First-principles data

onefold-coordinated O dangling bond (one Si neighbour) near the interface of SiO₂ on Si(001), model 4, d_int = 7.4 Å (in a-SiO₂, from interface #1); HSE06 (remark: one site in one model; this method missed its lab check); (0/-1) charge transition level above the Si VBM 0.01 eV